First-principles data

formula, case, theory, remark, spin-up minus spin-down electron count in the atom's Voronoi cell [electrons], local s-channel spin population (PAW-sphere projection) [electrons], PAW-sphere p spin population of the atom [electrons], atomic d spin population ρd (PAW sphere) [electrons]
ferroelectric orthorhombic HfO₂, "N on the O site paired with C on the O site, charge 0, spin 1/2, on the O site with 4 Hf at a mean 2.18 Å and the O site with 4 Hf at a mean 2.18 Å, about C1 symmetry, nucleus: Hf with 6 O at 2.02 to 2.25 Å and 1 N at 2.53 Å, 3.6 Å from the atom with the most spin", HSE06, the electron may be partly the host's own, 0.022, 0.001, 0.002, 0.014